First-principles data

crystal & symmetry & system & theory & electron effective mass m* [m0] \\
\hline
GeSe2 & I-42d & at 6 GPa & PBEsol & 0.31 \\